Computed values

dissociative attachment process e + WOCl4 → Cl⁻ + WOCl3 in the gas phase
functional: CCSD(T)//ωB97X-D3(BJ)
remark: not checked against measurements; some of this molecule's thresholds have a large triples correction
thermochemical threshold energy at 0 K: -0.65 eV

clean (100) surface of TiN, H2O adsorbed on a full inhibitor layer of butanethiol (bound by BuSH → C4H9S* + ½ H2; 5.6 per nm²), surface cell area 1.78 nm²
functional: rev-vdW-DF2//r2SCAN+rVV10
remark: r2SCAN+rVV10 missed its lab check on layers' densities and losses; includes a rearrangement of the surface
molecular adsorption energy (negative if bound): -0.60 eV

gaseous GaMe2(OMe), name: methoxodimethylgallium
functional: ωB97M-V//ωB97X-D3(BJ)
remark: not checked against measurements; the ion is at best metastable
adiabatic electron affinity: -0.03 eV
anion vertical detachment energy: 0.90 eV

H-terminated Si(001)-(2×1), band of the Si-H stretch of SiH bonded to three Si (one mode per cell) at the reacting site before the step BH3(g) + H* → BH2* + H2(g) (at a surface Ge atom next to Si), 2.4 nm² surface cell
functional: rev-vdW-DF2
mean length of the stretching bonds: 1.505 Å

Mg and Mo co-doped wurtzite GaN (6.25% and 2.08% of cation sites, respectively), single-domain, fully relaxed Ga44Mg3MoN48 supercell, one special quasi-random structure
functional: DFT (r2SCAN)
remark: not checked against measurements
elastic constant C11: 339 GPa
elastic constant C12: 128 GPa
elastic constant C13: 94 GPa
elastic constant C33: 359 GPa
elastic constant C44: 91 GPa

Sr and Si co-doped wurtzite AlN (12.5% and 12.5% of cation sites, respectively), zero pressure, one Al36Sr6Si6N48 SQS
functional: DFT (PBEsol)
static permittivity perpendicular to c (at fixed strain): 10.04
static permittivity along c (at fixed strain): 11.01

wurtzite aluminum nitride, nitrogen vacancy, total spin moment of 1 μB in the 0 charge state and 0 μB in the -1 charge state
functional: DFT (r2SCAN)
remark: the spin is unsure; a lower electronic state was found; such barriers missed their lab check, and real ones can be far lower
classical capture barrier from the configuration-coordinate curves (electron capture at charge 0): 0.01 eV
Marcus capture barrier (electron capture at charge 0): 0.01 eV

aqueous conversion of [Sc(OH)(H2O)5]²⁺ (octahedral, singlet) to [Sc(OH)(H2O)7]²⁺ (dodecahedral, singlet), any H2O consumed or released counted as liquid water
functional: ωB97M-V/SMD//B3LYP-D4 with no outer waters
remark: not checked against measurements
standard Gibbs energy change at 25 °C: 27.8 kJ/mol